Calculated properties

1. tetragonal Ta₂NaO₄Cl₃ [I4/mmm]: r²SCAN+rVV10 V/N 18.4 Å^3/atom
2. trigonal Lu₂LiPS₂ [P3̄m1]: r²SCAN+rVV10 mass density 6.33 g/cm^3, formation energy ΔE_cp relative to the most competing phases 11 meV atom⁻¹, E_coh 5.41 eV per atom
3. monoclinic copper hydroxide fluoride [Pc]: PBEsol energy width W of the d bands nearest the Fermi level 1.53 eV, largest hopping integral in the frontier d bands 0.164 eV, spread of the on-site energies of the frontier d orbitals 0.00 eV
4. tetragonal elemental silicon [P4₂/mnm]: r2SCAN E_f 0.14 eV per atom
5. rhombohedral Cd₂Ba₅Li₄S₉ [R3̄m]: r²SCAN+rVV10 mass density 3.94 g/cm^3, E_coh 4.15 eV per atom
6. cubic Ir₃Hf [Pm3̄m]: PBE E_f -0.77 eV per atom
7. cubic Ir₃Gd [Pm3̄m]: r2SCAN bulk modulus 222 GPa
8. CsLiWO4 [P2/c]: r2SCAN E_f -2.34 eV per atom
9. monoclinic VCrAsO₆ [C2]: r2SCAN V/N 9.6 Å^3/atom
10. orthorhombic ordered Ni₂Sn₀.₅Ge₀.₅ [Pmn2₁]: r2SCAN V/N 12.7 Å^3/atom
11. Li3Te [Fm-3m]: PBE E_f -0.54 eV per atom
12. cubic NiCuTlF₆ [F4̄3m]: r²SCAN+U theoretical band gap 0.00 eV